DFT results

formula  space group  system  theory  remark  surface energy σ [J m-2]
Ta3O8  Pmc21  (201) surface  r2SCAN  -  0.62
Ba7HfTa8O16N8  Pmm2  (101) surface  r2SCAN  -  1.20
KPb₄Se₅(312̄) surface  C2/m  -  r2SCAN+rVV10  -  0.33
Hf2N  Pnnm  (120) surface  r2SCAN  -  2.05
TaVC(011̄2) surface  P3m1  -  r2SCAN+rVV10  -  3.24
Mg₂Ag₅Sn(041) surface  Pbam  -  r2SCAN  -  0.75
YZn₈In₇Al₈O₃₂(021) surface  C2/m  -  r2SCAN  -  1.15
KDyZnSe₃(130) surface  Cmcm  -  r2SCAN+rVV10  -  0.48
Nb₃₆GaSi₂₃(102) surface  Pmm2  -  r2SCAN  -  2.38
Cd2Ge2AsP3  C2  (11-1) surface  r2SCAN  -  0.68
SrCa₅O₆(131) surface  C2/m  -  LDA  -  0.80
Hg₂Ru₂O₇(210) surface  Fd3̄m  -  r2SCAN  -  1.11
Mg₃MnNi₈(011̄2) surface  R3m  -  r2SCAN  -  1.89
TmNiSi₂(111) surface  Cmcm  spin-restricted  r2SCAN  -  1.61
Pt₆Si₅(201̄) surface  P2₁/m  -  RPBE  -  1.30
Ca₃Pd₄Si₄(010) surface  Immm  -  r2SCAN  -  1.18
Heusler Ni₂ZrGa(311) surface  -  spin-restricted  r2SCAN+rVV10  -  2.26
CdSnSbP  Cc  (10-1) surface  r2SCAN+rVV10  -  0.59
Y₄Ga₂O(011) surface  P2₁/m  -  r2SCAN  -  1.10
Ag₂CuAsSe₄(102) surface  I4̄  -  r2SCAN  -  0.31
LiCaBi(210) surface  Pnma  -  r2SCAN  -  0.61
Na₂MgBr₄(101) surface  Pbam  -  r2SCAN+rVV10  -  0.31
ThNiSn(100) surface  F4̄3m  spin-restricted  r2SCAN  -  1.29
Zr₅NiSn₃(112̄2) surface  P6₃/mcm  spin-restricted  PBEsol  perhaps lowered by a distortion  1.66